Computed values

At the r2SCAN, static, by perturbation theory level, AlWO₃F₃ (R3, #146) shows a static Kurtz–Perry coefficient dKP of 1.02 pm/V and a static second-harmonic d coefficient for like polarizations in the most favorable direction of 2.15 pm/V.
According to r2SCAN, static, by perturbation theory, BaTiSi₂O₇ (P4bm, #100) has a static Kurtz–Perry coefficient dKP of 4.74 pm/V and a static second-harmonic d coefficient for like polarizations in the most favorable direction of 7.67 pm/V.
At the r2SCAN, static, by perturbation theory level, LiNbMoO₆ (R3, #146) shows a static Kurtz–Perry coefficient dKP of 22.89 pm/V and a static second-harmonic d coefficient for like polarizations in the most favorable direction of 29.87 pm/V.
At the r2SCAN, static, by perturbation theory level, Al(SeO₃)F (P3, #143) shows a static Kurtz–Perry coefficient dKP of 1.12 pm/V and a static second-harmonic d coefficient for like polarizations in the most favorable direction of 1.86 pm/V.
According to r2SCAN, static, by perturbation theory, Rb₂(IO₃)(NO₃) (Cm, #8) has a static Kurtz–Perry coefficient dKP of 5.00 pm/V and a maximum static SHG coefficient for parallel polarizations of 7.83 pm/V.
At the r2SCAN, static, by perturbation theory level, Li₂TaVO₆ (R3, #146) shows a static Kurtz–Perry coefficient dKP of 16.63 pm/V and a static second-harmonic d coefficient for like polarizations in the most favorable direction of 27.30 pm/V.
At the r2SCAN, static, by perturbation theory level, KCd(NO2)3 (R3) shows a static Kurtz–Perry coefficient dKP of 4.96 pm/V and a static second-harmonic d coefficient for like polarizations in the most favorable direction of 7.64 pm/V.